First-principles data

HfO2(010) (Pbca) covered by AlP(110) (F-43m) by r²SCAN+rVV10 => work of separation 2.10 J m⁻², d_min (film–substrate) 1.78 Å, interfacial dipole shift 0.782 eV
TiSi2(010) (Fddd) covered by PdCoO2(01-15) (R-3m) by r²SCAN+rVV10 => work of separation 3.54 J m⁻², d_min (film–substrate) 1.70 Å, interfacial contact potential -0.0523 eV
MgO2H2(0001) (P-3m1) covered by NaF(100) (Fm-3m) by r²SCAN+rVV10 => work of separation 0.447 J m⁻², d_min (film–substrate) 1.74 Å, interfacial dipole shift 0.462 eV
Zn2SnO4(001) (Imma) [spinel (100)] covered by Cu2ZnGeTe4(001) (I-4) by r²SCAN+rVV10 => work of separation 1.19 J m⁻², d_min (film–substrate) 1.78 Å, interfacial dipole shift 1.20 eV
Y2SiO5(001) (X2 oxyorthosilicate structure) with a Mo(110) overlayer by r²SCAN+rVV10 (remark: this method failed a lab check: a work of adhesion's change between two substrates) => work of separation 1.42 J m⁻², work of adhesion (capped at twice the metal surface energy) 1.42 J m⁻², contact angle 125 degrees
Mg4Ta2O9(0001) (P-3c1) covered by Au(111) (Fm-3m) by r²SCAN+rVV10 (remark: this method failed a lab check: work of separation) => work of separation 0.844 J m⁻²
P63/mmc Mg(0001) on P-3m1 Ta2C(0001) by r²SCAN+rVV10 => work of separation 3.36 J m⁻², d_min (film–substrate) 3.02 Å, interfacial contact potential -1.17 eV
Im-3m K(110) on P4/mmm NbIr(110) by r²SCAN+rVV10 => work of separation 1.07 J m⁻², d_min (film–substrate) 3.21 Å, interfacial contact potential -2.20 eV
CdSe(0001)A (P63mc) covered by SrCl2(111) (Fm-3m), coincidence cell 2 by r²SCAN+rVV10 => work of separation 0.290 J m⁻², d_min (film–substrate) 2.83 Å, interfacial dipole shift -0.188 eV
ZrOS(100) (P213) covered by CaMg2Bi2(0001) (P-3m1) by r²SCAN+rVV10 => work of separation 1.63 J m⁻², d_min (film–substrate) 1.94 Å, interfacial dipole shift 0.852 eV
BN(0001) (P63/mmc) covered by GaSb(110) (F-43m) by r²SCAN+rVV10 => work of separation 0.219 J m⁻², d_min (film–substrate) 3.59 Å, interfacial dipole shift 0.206 eV
MgAl2O4(110) (Fd-3m) covered by ZnGa2O4(110) (Fd-3m) by r²SCAN+rVV10 => work of separation 4.48 J m⁻², d_min (film–substrate) 1.91 Å, interfacial dipole shift 0.865 eV
BaSnO3(110) (Pm-3m) covered by In2Se3(10-10) (P61) by r²SCAN+rVV10 => work of separation 0.768 J m⁻², d_min (film–substrate) 1.80 Å, interfacial dipole shift 0.603 eV
Fm-3m HfN(100) on Pm-3m MgPd(100) by r²SCAN+rVV10 => work of separation 3.41 J m⁻², d_min (film–substrate) 2.22 Å, interfacial contact potential -2.38 eV
PrHg(110) (Pm-3m) covered by Pt(110) (Fm-3m), coincidence cell 2 by r²SCAN+rVV10 => work of separation 4.51 J m⁻², d_min (film–substrate) 2.77 Å, interfacial contact potential 2.12 eV
BaPdS2(010) (Cmcm) covered by NaCl(110) (Fm-3m), coincidence cell 2 by r²SCAN+rVV10 => work of separation 0.688 J m⁻², d_min (film–substrate) 2.80 Å, interfacial dipole shift 0.745 eV
NaTaO3(120) (orthorhombic perovskite structure) with a Nb(110) overlayer by r²SCAN+rVV10 (remark: this method failed a lab check: a work of adhesion's change between two substrates) => work of separation 1.79 J m⁻², work of adhesion (capped at twice the metal surface energy) 1.79 J m⁻², contact angle 106 degrees
Fm-3m MgO(100) on Pca21 PtGeSe(010) by r²SCAN+rVV10 => work of separation 0.431 J m⁻², d_min (film–substrate) 2.91 Å, interfacial dipole shift -0.300 eV
LiH(100) (Fm-3m) covered by Ru(0001) (P63/mmc), coincidence cell 2 by r²SCAN+rVV10 (remark: this method failed a lab check: work of separation) => work of separation 1.60 J m⁻²
P-3m1 MgCl2(0001) on Pnma ThS2(100), fit 2 by r²SCAN+rVV10 => work of separation 0.164 J m⁻², d_min (film–substrate) 3.32 Å, interfacial dipole shift -0.0589 eV
BAs(110) (F-43m) covered by TaO2(100) (P42/mnm) by r²SCAN+rVV10 (remark: this method failed a lab check: work of separation) => work of separation 1.35 J m⁻²
Fm-3m Pt(100) on Pnnm NiSb2(101) by r²SCAN+rVV10 => work of separation 3.10 J m⁻², d_min (film–substrate) 2.58 Å, interfacial contact potential 1.08 eV
ZrO2(110) (Fm-3m) covered by SmRh(110) (Pm-3m) by r²SCAN+rVV10 (remark: this method failed a lab check: work of separation) => work of separation 2.87 J m⁻²
Ca3WO6(10-1) (P21/c) covered by NiSb2(110) (Pnnm) by r²SCAN+rVV10 (remark: this method failed a lab check: work of separation) => work of separation 1.04 J m⁻²
CaF2(111) (fluorite structure) with a Ta(110) overlayer by r²SCAN+rVV10 (remark: this method failed a lab check: a work of adhesion's change between two substrates) => work of separation 0.590 J m⁻², work of adhesion (capped at twice the metal surface energy) 0.590 J m⁻², contact angle 143 degrees
Ga2O3(0001) (R-3c) covered by HfTe2(0001) (P-3m1) by r²SCAN+rVV10 (remark: this method failed a lab check: work of separation) => work of separation 0.435 J m⁻²
Y6WO12(11-20) (R-3) covered by NaCl(110) (Fm-3m) by r²SCAN+rVV10 => work of separation 0.701 J m⁻², d_min (film–substrate) 2.29 Å, interfacial dipole shift 1.47 eV
GeSe(100) (Pnma) covered by CaTe(100) (Fm-3m) by r²SCAN+rVV10 => work of separation 0.453 J m⁻², d_min (film–substrate) 3.07 Å, interfacial dipole shift -0.526 eV
Cmcm YGe(010) on Fm-3m SrO(100) by r²SCAN+rVV10 (remark: this method failed a lab check: work of separation) => work of separation 0.692 J m⁻²
Bi12SiO20(100) (I23) covered by OsAl2(001) (I4/mmm) by r²SCAN+rVV10 => work of separation 2.24 J m⁻², d_min (film–substrate) 1.75 Å
Li3Sb(100) (Fm-3m) covered by ScS(100) (Fm-3m) by r²SCAN+rVV10 (remark: this method failed a lab check: work of separation) => work of separation 0.700 J m⁻²
ZnS(110) (F-43m) covered by ScB2(10-11) (P6/mmm) by r²SCAN+rVV10 (remark: this method failed a lab check: work of separation) => work of separation 1.46 J m⁻²